First-principles data

Crystal & Space group & Case & Functional & Margin from the conduction edge up to the lowest empty d level by G0W0 from HSE06 [eV] \\
\hline
spinel manganese ferrite & - & start: HSE06 & spin-polarised G0W0 from HSE06 & 0.00 \\
strontium cerium oxide SrCe2O4 & No. 227 & start: HSE06 & spin-polarised G0W0 from HSE06 & 0.29 \\